| Compound | Case | Theory | Remark | Infrared intensity (per cell, summed over both in-plane directions) [km/mol] |
|---|---|---|---|---|
| SiO2 (amorphous, surface OH: 4.1 nm⁻²) | band of the symmetric Si-O stretch of O bonded to two Si (mixed with the Si-C stretch of CH2 bonded to C and Si; the lower in wavenumber of 2 such; one mode per cell) at the reacting site after the step O-H* + O-Si(nPr)Cl2* → (O)2Si(nPr)Cl* + HCl (earlier: Si(nPr)Cl3 binds at O-H and loses Cl as HCl), 1.5 nm² cell | DFT-PBEsol | not checked against measurements; one small patch, and a learned potential made the glass; the product may have lower forms; less sure, as it couples to atoms that were held; rough, from few k-points | 74 |